With r²SCAN+rVV10, we obtain for the reaction C4H10N* → C4H9* + HN* at a full inhibitor layer of butylamine (bound by BuNH2 → C4H10N* + ½ H2; 5.9 per nm²) on bare Mo(110) (1.54 nm² cell) a N–C separation at the saddle point for the bond that breaks of 2.05 angstrom, a lower bound on the magnitude of the imaginary vibrational frequency at the transition state of 560 cm⁻¹ and a zero-point energy correction to the activation energy of -0.13 eV.